Simulation summary

DFT-r2SCAN gives a Zn atom (bonded to 4 O; 3.74 Å from the defect) at an O vacancy (charge 0; the missing O was bonded to 2 In and 1 Ga; nearest metals In at 1.0 Å, In at 2.2 Å, Ga at 2.9 Å, Ga at 3.4 Å and Zn at 3.7 Å) in amorphous InGaZnO4 (cooled at 270 K/ps) (remark: such values missed their lab check; a learned potential made the glass; the structure isn't a minimum in HSE06) a QCC C_Q for Zn-67 of 15.7 MHz and an asymmetry parameter of the nuclear quadrupole interaction of 0.43.